PBEsol on r2SCAN geometries run on TaB2 (P6/mmm), La migration by the vacancy mechanism, on Ta's site, paired with a vacancy of Ta (remark: not checked against measurements) finished: solute-vacancy binding energy (positive if they attract) = -0.01 eV
rev-vdW-DF2 run on bare rutile SnO2(110), ordered monolayer of the thiol C7H8S (R-SH → RS* + H*, R = benzyl, H* on a surface anion), surface density 2.33 molecules per nm², 1 in each cell (remark: this kind of calculation missed its lab check; sensitive to the slab's thickness; such tilts were far too large) finished: tilt of the tails from the surface normal = 67 degrees